Simulation summary

We ran SCAN on TaIrRhZn in No. 119 and found that its N(E) within ~0.4 eV of EF is 0.279 states/eV per atom. We ran BEEF-vdW on CoIrPt2Cu2 in C2/m (1 + 1 superlattice) and found that its N(E) within ~0.4 eV of EF is 0.991 states/eV per atom, its spin polarisation of the electronic states near the Fermi level is -42.75 % and its largest local magnetic moment (spin contribution) is 1.869 μB. When ordered In₂Te₀.₅S₀.₅ in No. 8 (1/1 superlattice) is calculated with PBEsol, the N(E) within ~0.4 eV of EF is 0.320 states/eV per atom. We ran HISS on La2Au2AlInGa4 in Pmm2 (2 + 2 superlattice) and found that its N(E) within ~0.4 eV of EF is 0.212 states/eV per atom. When IrPtSi₂ in No. 14 (2/2 superlattice) is calculated with r2SCAN, the N(E) within ~0.4 eV of EF is 0.160 states/eV per atom. When NbB₂ (niobium diboride) in No. 166 is calculated with r2SCAN, the N(E) within ~0.4 eV of EF is 0.139 states/eV per atom. When ordered SrGe₀.₂₅Si₀.₇₅ in No. 25 is calculated with SCAN, the N(E) within ~0.4 eV of EF is 0.344 states/eV per atom. We ran r2SCAN on ZrPdPtSi₂ in No. 119 and found that its N(E) within ~0.4 eV of EF is 0.503 states/eV per atom.